First-principles data

We ran SevenNet-l3i5+D3(BJ) (machine-learned potential) on Cd₆ZnSe₃Te₄ in R3m and found that its polycrystalline shear modulus in the Voigt-Reuss-Hill approximation is 11.93 GPa, its Hill-averaged Young's modulus is 32.75 GPa, its C11 is 63.16 GPa, its C12 is 35.51 GPa, its C13 is 30.21 GPa and its C33 is 67.60 GPa.